DFT results

According to RPBE ΔSCF on r2SCAN+rVV10 geometries, a C atom (bonded to 3 H and C) of intact adsorbed BuPO3H2 on bare Mo(110) slab (adsorbate coverage of 0.65 per nm²) (remark: not checked against measurements) has a core-level C 1s binding-energy shift (relative to C bonded to 3 H and C in gaseous BuPO3H2, after adding the adsorbate-free surface's work function) of -1.37 eV.

At the r2SCAN on HSE06 geometries level, C on O's site next to F on O's site in alpha-Al2O3 (R-3c) (charge 0, spin 1/2, about C1 symmetry, nucleus: Al with 4 O at 1.79 to 1.98 Å and 1 C at 1.93 Å, 1.93 Å from the atom with the most spin) (remark: the isotropic part lacks core polarization) shows an isotropic component of the aluminum-27 hyperfine interaction of 29.1 MHz and a ²⁷Al anisotropic hyperfine constant b (A∥ = a + 2b) of 4.50 MHz.

According to r2SCAN+rVV10, the band of the symmetric N-C stretch of CH3 bonded to N (the higher in wavenumber of 2 such; 2 modes per cell) at the reacting site after the step Al-O-H* + Hf(NMe2)4 → Al-O-Hf(NMe2)3* + HNMe2 (earlier: AlMe3 monomer binds at O-H and loses Me as CH4, then H2O replaces the grafted group's Me with OH, releasing CH4 (twice)) on α-cristobalite SiO2(101) with 4.9 single silanols per nm² (1.6 nm² cell) (remark: not checked against measurements; the product may have lower forms) has a per-cell infrared absorption intensity for light polarized normal to the surface of 130 km/mol.

According to r2SCAN on HSE06 geometries, Sc on the Hf site paired with F on the O site in monoclinic hafnium(IV) oxide (P2_1/c, #14) (charge +1, spin 1/2, on the O site with 3 Hf at a mean 2.08 Å, about C1 symmetry, nucleus: F with 2 Hf at 2.15 to 2.27 Å and 1 Sc at 2.19 Å, part of the defect, 2.78 Å from the atom with the most spin) has a spin density integrated over the atom's Voronoi cell of 0.006 electrons.

According to r2SCAN+rVV10, initially bare Si(111), with adatoms and rest atoms (2×2), after adsorbing 7.8 F per nm² (1.53 nm² cell) (remark: a rebuilt layer, which a real surface needn't reach) has an avg. Bader partial charge prior to modification, surface Si binding 1 added F of 0.02 e, a mean Bader charge of surface Si bonded to 1 added F, after modification of 0.88 e, a pre-modification average Si–Si back-bond distance (bonds that remain unbroken) at surface Si sites that bind 1 added F of 2.389 Å and a dbb(Si–Si), mean over intact back bonds, after modification, surface Si bonded to 1 added F of 2.359 Å.

At the r2SCAN molecular dynamics level, one impact of a neutral 25 eV Ar atom on β-Si3N4(0001) (6.0 NH2, 6.0 NH per nm²) after NH2 → F exchange at 4.0 per nm² (normal incidence, impact parameters 1.43 Å to F (0.2 Å deep) and 1.64 Å to H (0.8 Å deep), slab at 0 K, depth measured from the topmost host atom, positive inward) (remark: one trajectory, not a mean) shows a depth z of the projectile 1.2 fs into the simulation of -2.70 Å, a depth z of the projectile 7.1 fs into the simulation of -2.05 Å, a depth z of the projectile 13 fs into the simulation of -1.40 Å, a depth z of the projectile 19 fs into the simulation of -0.78 Å, a depth z of the projectile 26.9 fs into the simulation of -0.10 Å and a depth z of the projectile 31.4 fs into the simulation of 0.18 Å.

At the r2SCAN+rVV10 level, a bilayer of GaSe-type GaInTe2 (Te-In-Ga-Te from the bottom) on GaSe-type GaInTe2 (Te-Ga-In-Te from the bottom) in AbbA BaaB stacking (sites lettered from the bottom, anions in capitals) (remark: not checked against measurements) shows a VBM relative to the vacuum level above (at 0.15 of the way from Γ to K) of -5.204 eV, a projected weight of the highest-energy valence band state on layer 1 from the bottom of 50 %, a projected weight of the highest-energy valence band state on layer 2 from the bottom of 50 %, a CBM energy at the M point referenced to the top-surface vacuum level of -3.978 eV, a layer 1 contribution to the CBM (layers counted from the bottom) of 50 % and a layer 2 contribution to the CBM (layers counted from the bottom) of 50 %.

According to r²SCAN, an N dangling bond (backed by two Si and one Ga) with added H near the interface of Si3N4 on the polar faces of GaN (1.4 Å into the amorphous Si3N4 from interface 1, the Ga face, (0001), of GaN against Si3N4) (remark: one site in one model; this method missed its lab check) has a d(N-H), q = 0 of 1.027 Å, a harmonic ν(N-H) at charge state 0 of 3342 1/cm, an anharmonic N–H stretch-mode frequency at charge state 0 of 3182 1/cm, a harmonic N-D bond-stretching wavenumber, charge state q = 0 of 2442 1/cm and an anharmonic N-D stretch wavenumber at charge state 0 of 2356 1/cm.

According to optB88-vdW on rev-vdW-DF2 geometries, an ordered monolayer of the sulfonic acid C6H6O3S (R-SO3H → RSO3* + H*, R = phenyl, H* on a surface anion) on unmodified ZrO2(001) in the monoclinic phase (1-molecule cell, 3.73 molecules/nm²) (remark: not checked against measurements; the surface may rebuild to a lower form; includes a rearrangement of the surface) has a reaction energy per molecule relative to the uncoated surface and gas-phase molecules (negative = favorable) of -3.05 eV.

According to r²SCAN, a regular Si-Si bond with added H near the interface of SiO2 on Si0.75Ge0.25(001) strained to Si (1.5 Å into the Si0.75Ge0.25 from interface 1) (remark: one site in one model; the passivant doesn't stay bonded at the defect; the defect moves or rebonds away from this site; this method missed its lab check) has a d(Ge-H), q = 0 of 1.588 Å, a harmonic ν(Ge-H) at charge state 0 of 1581 1/cm and a harmonic Ge-D bond-stretching wavenumber, charge state q = 0 of 1126 1/cm.

At the r2SCAN+rVV10 level, an adsorbed Pd monomer on two Pd monolayers grown pseudomorphically on W(110) (remark: the added element's arrangement is assumed) shows a closest Pd separation at the diffusion saddle point (lowest-barrier hop) of 2.51 Å, a Δz from the clean surface's topmost atom, at the saddle point of the hop with the lowest activation energy of 1.90 Å, a Bader charge at the transition state of the lowest-barrier hop of 0.03 e and an abs(μ_spin) on the adatom (Hirshfeld, easiest-hop saddle) of 0.13 μ_B.

According to r2SCAN+rVV10//rev-vdW-DF2, the reaction Ru(chd)(CO)3* → Ru(CO)3* + chd* on Ru(10-15) precovered with 5.9 O per nm² (1.69 nm² cell, chd: 1,3-cyclohexadiene) (remark: the same calculation in rev-vdW-DF2 missed its lab check on clean surfaces' barriers; the barrier may be far too high, as the path may not begin at the reactant's lowest pose; the layer rearranges into a higher form than its reference, and a lower one may exist; the search may have missed a lower arrangement of the layer; the clean surface was searched harder than the layer; DFT didn't follow the whole path; it binds differently on the clean surface; the clean surface's value is doubtful) has a coverage-induced shift of the transition-state energy from its clean-surface value, both relative to the gas phase of 2.61 eV.

At the r²SCAN level, Pd on the Ti site in titanium monosilicide (Pnma, #62) (remark: not checked against measurements) shows a dissolution energy of Pd with elemental bulk Pd and Ti as reference states of 2.00 eV.

At the optB88-vdW on rev-vdW-DF2 geometries level, an ordered monolayer of the phosphonic acid C18H39O3P (R-PO(OH)2 → RPO3H* + H*, R = octadecyl, H* on a surface anion) on pristine AlN(10-10) (1-molecule cell, 3.24 molecules/nm²) (remark: not checked against measurements; protons moved, so the layer isn't quite the equation's product) shows a reaction energy per molecule relative to the uncoated surface and gas-phase molecules (negative = favorable) of -8.65 eV.

At the rev-vdW-DF2 level, atomic Cl adsorbed on Si-terminated NiSi2(111) precovered with 5.2 CH3 per nm² (1.15 nm² cell) (remark: this method missed its lab check on clean surfaces) shows an adsorption energy E_ads (negative = bound) of -3.58 eV and a shift in adsorption energy vs. the clean surface (positive if weaker) of -0.01 eV.

At the r2SCAN on HSE06 geometries level, Ir at an interstitial site in 4H-carborundum (4H polytype, charge +2, spin 1/2, about Cs symmetry, nucleus: C with 4 Si at 1.87 to 1.98 Å and 1 Ir at 2.36 Å, 2.36 Å from the atom with the most spin) (remark: this charge is never the stable one; sensitive to the k-mesh) shows a spin density integrated over the atom's Voronoi cell of 0.113 electrons.